Ca2TlPb5 (Pbam) / r2SCAN+rVV10 / ρ_calc: 9.51 g/cm3 / energy above the convex hull of competing phases: -2 meV atom⁻¹ / cohesive energy per atom: 3.18 eV atom⁻¹ / density of states at the Fermi level: 0.44 per eV per atom
Mg2 P2 Sr1 (P-3m1, No. 164) / DFT-r2SCAN / ρ_calc: 2.84 g/cm3 / energy above the convex hull of competing phases: -126 meV atom⁻¹ / cohesive energy per atom: 3.56 eV atom⁻¹
Ge4 La1 Rh6 (P-6m2, No. 187) / DFT-r2SCAN / ρ_calc: 10.04 g/cm3 / energy above the convex hull of competing phases: -41 meV atom⁻¹ / cohesive energy per atom: 5.52 eV atom⁻¹ / density of states at the Fermi level: 0.34 per eV per atom
Ga2 Mg2 S3 Se2 (P-3m1, No. 164) / r2SCAN+rVV10 / ρ_calc: 3.83 g/cm3 / energy above the convex hull of competing phases: 2 meV atom⁻¹ / cohesive energy per atom: 3.89 eV atom⁻¹
C3 La2 N6 (C2/m, No. 12) / DFT-r2SCAN / ρ_calc: 4.00 g/cm3 / energy above the convex hull of competing phases: -335 meV atom⁻¹ / cohesive energy per atom: 6.33 eV atom⁻¹
Ba1 Cu1 Sb1 (P63/mmc, No. 194) / DFT-r2SCAN / ρ_calc: 6.11 g/cm3 / energy above the convex hull of competing phases: -19 meV atom⁻¹ / cohesive energy per atom: 3.67 eV atom⁻¹ / density of states at the Fermi level: 0.05 per eV per atom
Ca1 Ni5 Si2 (Immm, No. 71) / DFT-r2SCAN / ρ_calc: 6.13 g/cm3 / energy above the convex hull of competing phases: 35 meV atom⁻¹ / cohesive energy per atom: 4.79 eV atom⁻¹ / density of states at the Fermi level: 0.51 per eV per atom
In3 Sr2 (Fdd2, No. 43) / DFT-r2SCAN / ρ_calc: 5.39 g/cm3 / energy above the convex hull of competing phases: 46 meV atom⁻¹ / cohesive energy per atom: 2.71 eV atom⁻¹ / density of states at the Fermi level: 0.44 per eV per atom
Cu1 Mn2 Pd5 (Cmmm, No. 65) / DFT-r2SCAN / ρ_calc: 10.13 g/cm3 / energy above the convex hull of competing phases: 14 meV atom⁻¹ / cohesive energy per atom: 4.22 eV atom⁻¹ / density of states at the Fermi level: 0.49 per eV per atom
Ga2 Ta1 (Pnma, No. 62) / DFT-r2SCAN / ρ_calc: 11.17 g/cm3 / energy above the convex hull of competing phases: 18 meV atom⁻¹ / cohesive energy per atom: 4.78 eV atom⁻¹ / density of states at the Fermi level: 0.31 per eV per atom
Bi2 Si1 Th3 (Fddd, No. 70) / r2SCAN+rVV10 / ρ_calc: 10.00 g/cm3 / energy above the convex hull of competing phases: -1 meV atom⁻¹ / cohesive energy per atom: 5.60 eV atom⁻¹ / density of states at the Fermi level: 0.58 per eV per atom
Co3 Ga2 Gd1 (P6/mmm, No. 191) / DFT-r2SCAN / ρ_calc: 8.76 g/cm3 / energy above the convex hull of competing phases: 81 meV atom⁻¹ / cohesive energy per atom: 4.27 eV atom⁻¹ / density of states at the Fermi level: 0.66 per eV per atom
Ag3 Pd4 (Immm, No. 71) / revTPSS / ρ_calc: 11.57 g/cm3 / density of states at the Fermi level: 0.60 per eV per atom
Ga7 Li2 (Cm, No. 8) / DFT-r2SCAN / ρ_calc: 4.90 g/cm3 / energy above the convex hull of competing phases: -28 meV atom⁻¹ / cohesive energy per atom: 2.79 eV atom⁻¹
In3 S2 Se2 (Cm, No. 8) / r2SCAN+rVV10 / ρ_calc: 5.19 g/cm3 / energy above the convex hull of competing phases: 69 meV atom⁻¹ / cohesive energy per atom: 3.43 eV atom⁻¹
Ga1 Nd4 Zn3 (R-3m, No. 166) / DFT-r2SCAN / ρ_calc: 7.03 g/cm3 / energy above the convex hull of competing phases: 18 meV atom⁻¹ / density of states at the Fermi level: 1.14 per eV per atom